Calculations on Pt4Mg3YSb4 in P-43m with TPSS (remark: doubtful: it includes the strain energy of another functional's geometry) yield an energy of mixing from MgPtSb and YPtSb in the F-43m structure of 18.86 meV/atom.